Calculated properties

When Sc on the Al site next to Si on the Al site (Sc_Al–Si_Al) in Al1 N1 (charge 0, spin 1/2, about C1 symmetry, nucleus: Al with 4 N at 1.87 to 1.90 Å, 5.32 Å from the atom with the most spin) is calculated with r2SCAN on HSE06 geometries (remark: the isotropic part lacks core polarization), the a_iso(²⁷Al) is 36.6 MHz and the b(²⁷Al) = (A∥ − A_iso)/2 is 1.25 MHz.
We ran r2SCAN meta-GGA on Si diffusion along the Σ5 (001) twist grain boundary in bcc Mo (remark: this method missed its lab check) and found that its energy change on segregation from the lowest-energy site in bulk Mo (negative if energetically favourable) is -0.97 eV.
We ran r2SCAN+rVV10 on the band of the Hf-O stretch of O bonded to Hf and Ta (mixed with the antisymmetric Hf-O stretch of O bonded to three Hf and Ta; one mode per cell) at the reacting site after the step O-H* + TaCl5 → O-TaCl4* + HCl on hydroxylated m-HfO2(-111) surface (OH coverage: 2.3 nm⁻² terminal, 2.3 nm⁻² bridging) (1.3 nm² cell) (remark: the product may have lower forms) and found that its bond length averaged over the stretching bonds is 2.110 angstrom, its bond-projected interatomic force constant in Cartesian coordinates is 5.7 eV/Å² and its assigned motion's contribution to the vibrational band is 46 %.
We ran r2SCAN meta-GGA on B substituting for Si near the interface between SiO2 and Si(001) (7.8 Å into the Si from interface 1) (remark: one site in one model; shallow levels aren't counted) and found that its Fermi-level-independent charge state within the band gap of Si is -1 e.
When Cr on the La site (Cr_La) in hexagonal La2O3 (net spin 1 μB at charge +2 and 2 μB at charge +1) is calculated with HISS, the generalized coordinate change ΔQ, charge states +2/+1 is 2.74 amu^½ Å and the max. atomic displacement, +2/+1 is 0.17 angstrom.
When K on the Al site (K_Al) in cubic Al1 Ga3 P4 in #215 (an ordered alloy) is calculated with DD-RSH-CAM, the E_ZPL (hole capture, initial charge -2) is 1.31 eV, the reorganisation energy λ for hole capture by a centre of charge -2 is 0.17 eV, the average phonon energy ⟨ħω⟩ for hole trapping at a defect of charge -2 is 30 meV, the lower-bound Huang-Rhys factor for capture of a hole by the defect with charge -2 is 5.8, the classical hole capture barrier from the configuration coordinate diagram (initial charge -2) is 1.88 eV and the luminescence band maximum for radiative capture of a hole by the defect with charge -2 is 1.14 eV.
We ran optB88-vdW//rev-vdW-DF2 on H2* dissociation to 2 H* on IrAl(110) (Al/Ir termination, 11.7 H/nm² precoverage) (1.02 nm² cell) (remark: not checked against measurements) and found that its ΔE_rxn (species adsorbed separately) is -0.72 eV.
We ran r2SCAN on r2SCAN+rVV10 geometries on a Cl atom (in Cl4Mo; bonded to Mo) of the adsorbed product of the step MoCl5 → MoCl4* + Cl* on pristine Ir(111) (coverage 0.98 per nm²) (remark: the product may have lower forms) and found that its Bader charge on Cl in the ground state is -0.50 e, its Cl Bader charge (core-hole state, incl. hole charge) is 0.04 e and its Bader electrons gained by the adsorbate upon core-hole creation (overestimates the charge transfer) is 0.80.
When interstitial H near the interface of Al2O3 on In0.5Ga0.5As(110) (8.0 Å into the In0.5Ga0.5As from interface 2, the lower (110) face of In0.5Ga0.5As against Al2O3, bonded to 1 As at charge +1, bonded to 1 Ga at charge -1, Fermi level at the VBM of In0.5Ga0.5As, against H2 molecules) is calculated with HSE06 hybrid DFT (remark: one site in one model; not checked against measurements), the formation energy (q = +1) is 0.68 eV, the formation energy (q = 0) is 1.75 eV and the formation energy (q = -1) is 2.09 eV.
We ran r2SCAN+rVV10 on the etch step NF3(g) → 2 F (each on 3 Ta) + NF (on 3 Ta) (NF3 breaking its N-F bond) on Ta-terminated θ-TaN(0001) surface, free of adsorbates (0.89 nm² cell) (remark: the surface is metastable, as it has a lower form) and found that its F-N separation at the saddle point (bond broken in the reaction) is 1.51 angstrom and its lower bound on the barrier's imaginary frequency along the reaction coordinate at the transition state is 355 cm-1.
We ran LAK with a full core hole on r2SCAN geometries on an O atom (neighbours Ga at 1.82 Å (which has 4 O), Ga at 1.83 Å (4 O), Zn at 2.02 Å (4 O); 2.28 Å from the defect) at an O vacancy (charge +2; the missing O was bonded to 3 Ga; nearest metals Ga at 2.3 Å, Ga at 2.4 Å, Ga at 2.7 Å, Zn at 2.9 Å and Ga at 3.1 Å) in amorphous GaZnO_x (Ga/Zn = 2/1) (1 eV broadening, energy scale calibrated to ZnO's measured peak) (remark: such values missed their lab check; a learned potential made the glass; includes a lasting rearrangement of the glass) and found that its oxygen K-edge photoabsorption onset (defined by σ reaching 0.25 Mb) is 532.63 eV, its O K-edge XAS intensity-weighted average energy (IWAE, 528–548 eV) is 538.74 eV, its position of the 1st of 2 absorption peaks at the O K edge is 535.6 eV and its O K-edge absorption peak energy (2nd of 2 peaks) is 546.4 eV.
When the band of the Si-C stretch of CH bonded to two C and Si (mixed with the motion of the slab's own bonds; one mode per cell) at the reacting site after the step Si-H* + CoCp2 → Si-C5H5* + CoH(C5H5) on Si(100)-(2×1)-H phase with all dimers doubly occupied as H–Si–Si–H (1.2 nm² cell) is calculated with DFT (PBEsol) (remark: not checked against measurements; the product may have lower forms; less sure, as it couples to atoms that were held), the infrared intensity per cell for polarization perpendicular to the surface is 7.8 km/mol.
When an ordered monolayer of the thiol C6HF5S (R-SH → RS* + ½ H2, R = pentafluorophenyl) on bare NiAl(110) (2.89 molecules per nm², 1 per cell) is calculated with optB88-vdW on rev-vdW-DF2 geometries (remark: not checked against measurements), the grafting energy per molecule from the vapour onto the ungrafted surface (favourable when negative) is -1.47 eV.
When the reaction CH3N(CH)CH3* → CH3N(CH)CH2* + H* on Al/Ru-terminated RuAl(110) is calculated with harmonic transition-state theory on r2SCAN+rVV10//rev-vdW-DF2 (remark: the same calculation in rev-vdW-DF2 missed its lab check on barriers; the slab's lower magnetic state isn't used), the log10 kf(200 °C) in s⁻¹ is 7.2, the log10 kf(300 °C) in s⁻¹ is 8.4, the log10 kf(400 °C) in s⁻¹ is 9.2 and the log10(k_rev/s⁻¹) at 300 °C, per site at unit coverages is 5.7.
We ran dielectric-dependent range-separated hybrid r2SCAN on a neighbouring Nb_Mo + F_S defect pair in a free-standing 2H-MoS2 monolayer (remark: a charge is only barely stable) and found that its charge state with the lowest formation energy at midgap EF is 0.00 e, its most positive stable charge state is 1 e and its q_min (stable charge states) is -1 e.
We ran HSE06 hybrid DFT on Cu on the Zn site next to S on the O site (Cu_Zn–S_O) in O1 Zn1 (charge 0, spin 1/2, about Cs symmetry, nucleus: S with 1 Cu at 2.22 Å and 3 Zn at 2.25 to 2.26 Å, part of the defect, 2.22 Å from the atom with the most spin) (remark: the isotropic part lacks core polarization) and found that its smallest-magnitude principal component of A(³³S) is 23.5 MHz, its intermediate-magnitude principal value of the ³³S hyperfine tensor is 23.6 MHz and its largest-magnitude principal value of the ³³S hyperfine tensor is 60.3 MHz.
When anatase TiO2 co-doped with 2 In and 1 W on Ti sites per 16 formula units (lowest arrangement found, stress-free, space group C2, the ideal anatase cell's axes a ≤ b, single domain at 0 K and fixed strain) is calculated with DFT-LDA (remark: the same calculation in r2SCAN+rVV10 missed its lab check; the cell is polar, so this may be a frozen ferroelectric's response), the lowest principal static dielectric constant is 22.1, the intermediate principal value of the static permittivity tensor is 85.0 and the largest principal component of the total (electronic + ionic) static dielectric tensor is 92.7.
We ran r2SCAN meta-GGA on an interstitial Pt atom (Pt_i) in 3C-SiC in #216 (charge +2) and found that its distance between Pt and its 3rd closest Si neighbor is 2.47 angstrom, its Pt–Si stretching force constant for the 3rd nearest Si atom is 6.1 eV/Å², its interatomic distance r(Pt–C) to the 4th closest C atom is 2.48 angstrom and its Pt–C stretching force constant for the 4th nearest C atom is 3.1 eV/Å².
We ran transition-state theory on HSE06-D3(BJ)//r2SCAN+rVV10 on the reaction N-H* + SiCl4 → N-SiCl3* + HCl (first ligand exchange) on β-Si3N4(0001), surface coverage 6.0 NH2 nm⁻² and 6.0 NH nm⁻² (1.50 nm² cell) (remark: r2SCAN+rVV10 missed its lab check on barriers; a lower path may exist) and found that its common logarithm of the barrier-crossing frequency per free site, in s⁻¹, from the gas at 1 Torr and 100 °C is 3.2, its common logarithm of the barrier-crossing frequency per free site, in s⁻¹, from the gas at 1 Torr and 200 °C is 2.7, its common logarithm of the barrier-crossing frequency per free site, in s⁻¹, from the gas at 1 Torr and 300 °C is 2.4 and its common logarithm of the barrier-crossing frequency per free site, in s⁻¹, from the gas at 1 Torr and 400 °C is 2.2.
When an O vacancy near the interface of amorphous SiO2 on β-Ga2O3(-201) (1.0 Å into the β-Ga2O3 from interface 1, at a site bonded to 3 Ga + 1 Si) is calculated with HSE06 hybrid DFT (remark: one site in one model; a metastable level; not converged with the cell's size; this method missed its lab check; includes rebonding), the vertical level above valence band of β-Ga2O3 (charge +1 to +2) is 2.63 eV, the energy gained by relaxing the defect in charge state +2 from the geometry of charge state +1 is 1.30 eV and the offset ΔQ of the potential energy minima in the configuration coordinate diagram, +2/+1 is 7.6 amu^½ Å.
We ran B3LYP-D4/C-PCM on the aqueous cleavage of the Si-N bond of SiF3-NHCH3 (a cluster model of SiCN) by water (helped by H3PO4) (3 further explicit waters, etchant at 1 mol/L, associative path) (remark: this method missed its lab check; ωB97M-V's Si-N barriers are far below those from measured etch rates) and found that its Gibbs energy change at 25 °C on going from the structure at the foot of the ωB97M-V barrier to the one at its top is 65.7 kJ mol⁻¹.
When Li on Nb's site in B-Nb2O5 in C2/c is calculated with DD-RSH-CAM (remark: this charge state isn't settled), the d_min(Li–O), q = +1 is 1.84 angstrom, the distance of the Li atom from the lattice site, charge +1 is 0.72 angstrom, the d_min(Li–O), q = -1 is 1.90 angstrom, the distance of the Li atom from the lattice site, charge -1 is 0.46 angstrom, the d_min(Li–O), q = -4 is 1.92 angstrom and the distance of the Li atom from the lattice site, charge -4 is 0.07 angstrom.
When Mn on the B site (Mn_B) in c-BN (charge 0, spin 2, about D2d symmetry, nucleus: Mn with 4 N at 1.81 to 1.82 Å, part of the defect and with the most spin) is calculated with HSE06 hybrid DFT (remark: not checked against measurements; the ground state is unsure), the CQ(⁵⁵Mn) is 12.4 MHz and the EFG asymmetry parameter η is 0.00.
We ran r2SCAN+rVV10 on r2SCAN geometries on one impact of a neutral 25 eV Ne atom on amorphous SiO2 (1.4 free OH nm⁻²) (incident along the normal, on a line that passes 0.34 Å from O 0.6 Å below the top and 1.46 Å from Si 1.2 Å below the top, slab at 0 K) (remark: not checked against measurements; one trajectory, not a mean; a learned potential made the glass) and found that its E_final − E_initial (relaxed slab + outgoing species at rest vs. untouched slab + free projectile) is 1.65 eV.